Simulation summary

| formula | space group | case | theory | remark | result |
|---|---|---|---|---|---|
| alpha-quartz silica | - | Al_{Si}-As_{Si} associate, charge +1, spin 1/2, about C1 symmetry, nucleus: O with 2 Si at 1.59 to 1.63 Å, 2.58 Å from the atom with the most spin | PBEsol on HSE06 geometries | HSE06, which gave the structure, may spread the hole too far | isotropic hyperfine interaction with the oxygen-17 nucleus -1.43 MHz; anisotropic part b of the ¹⁷O hyperfine interaction (A∥ = a_iso + 2b) -13.4 MHz; CQ(¹⁷O) -4.87 MHz; Voronoi atomic spin population ρ 0.082 electrons |
| monoclinic HfO2 | P21/c | interstitial Fe, charge +3, spin 3/2, about Ci symmetry, nucleus: O with 1 Fe at 1.81 Å and 3 Hf at 2.19 to 2.29 Å, 1.81 Å from the atom with the most spin, mean of 2 alike | HSE06 | - | isotropic hyperfine interaction with the oxygen-17 nucleus -2.80 MHz; anisotropic part b of the ¹⁷O hyperfine interaction (A∥ = a_iso + 2b) 3.44 MHz; CQ(¹⁷O) -3.46 MHz; η 0.85; Voronoi atomic spin population ρ 0.065 electrons; PAW-sphere s spin population of the atom 0.001 electrons |